{"formula": "Cu3Al", "sg": "P4/mmm", "xc": "WC", "DOS near E_F (about ±0.4 eV) [states/eV per atom]": 0.310}
{"formula": "NiPdSi₂", "sg": "P2₁/m", "xc": "GGA-PBE", "DOS near E_F (about ±0.4 eV) [states/eV per atom]": 0.325}
{"formula": "cementite-type Pd₃P", "xc": "LDA", "DOS near E_F (about ±0.4 eV) [states/eV per atom]": 0.379}
{"formula": "IrAl", "sg": "P3m1", "case": "neutral Al vacancy (site 3 of 4), under -3% of biaxial strain in the (0001) plane, 32-atom cell", "xc": "r²SCAN", "DOS near E_F (about ±0.4 eV) [states/eV per atom]": 0.499}
{"formula": "Ti₂CS MAX phase", "case": "neutral Ti monovacancy (VTi), simulation box of 32 atoms", "xc": "GGA-PBEsol", "DOS near E_F (about ±0.4 eV) [states/eV per atom]": 0.321}
{"formula": "cubic TiC", "case": "Sc atom occupying a Ti lattice site (ScTi), 1-in-16 replacement", "xc": "rev-vdW-DF2", "DOS near E_F (about ±0.4 eV) [states/eV per atom]": 0.168}
{"formula": "In₂PSb", "sg": "R3m", "xc": "GGA-PBEsol", "DOS near E_F (about ±0.4 eV) [states/eV per atom]": 0.070}
{"formula": "ZrHfSe₂Te₂", "sg": "P3m1", "case": "As atom occupying a Se lattice site (AsSe) (next to 3 Hf), 1-in-8 replacement", "xc": "PBE+D3(BJ)", "DOS near E_F (about ±0.4 eV) [states/eV per atom]": 0.258}
{"formula": "W₂MoHf₃N₆", "sg": "P3", "xc": "GGA-PBE", "DOS near E_F (about ±0.4 eV) [states/eV per atom]": 0.176, "mixing enthalpy with respect to P6̄ HfWN₂ and P6̄ HfMoN₂ [meV atom⁻¹]": 0.997}
{"formula": "W₂VTa₃N₆", "sg": "Pmm2", "case": "O atom occupying a N lattice site (O_N) (next to 4 Ta and 2 W), with 16.7% oxygen", "xc": "GGA-PBEsol", "DOS near E_F (about ±0.4 eV) [states/eV per atom]": 0.471}
{"formula": "La7RuPdTe2", "sg": "Cm", "xc": "LDA", "remark": "doubtful: the average over energy may be far from the value at the Fermi level itself, and can even change the other way", "DOS near E_F (about ±0.4 eV) [states/eV per atom]": 1.037}
{"formula": "Cd₂MgCu₃P₄", "sg": "P4̄2m", "xc": "PBE+D3(BJ)", "DOS near E_F (about ±0.4 eV) [states/eV per atom]": 0.461}